Calculated properties

[PBEsol] MgCdSSe (Pmm2), neutral S-on-Se antisite defect (site 1 of 3), supercell of 24 atoms: mean radial shift ⟨Δr⟩ of the defect's first neighbours (negative if inward) = -0.090 angstrom, maximum atomic displacement in the host lattice = 0.092 angstrom